First-principles data

compound & symmetry & system & theory & result \\
\hline
aluminum sulfide Al$_{2}$S$_{3}$ & R$\bar{3}$c & - & the study of doping limits (r²SCAN+rVV10, against HSE06's band edges) & n-type doping limit below the conduction-band bottom 0.17 eV; p-type doping limit above the valence-band top 0.48 eV \\
YVO3 & Pnma & - & r²SCAN+rVV10 & density 5.60 g/cm³; energy above competing phases -53 meV/atom; cohesive energy 6.93 eV/atom \\
Br$_{2}$SeSn$_{2}$ & R$\bar{3}$m & - & optB86b-vdW & magnetic moment 0.00 μB per atom \\
Ba2MgUO6 & Fm-3m & (110) surface & r2SCAN & surface energy 1.03 J/m² \\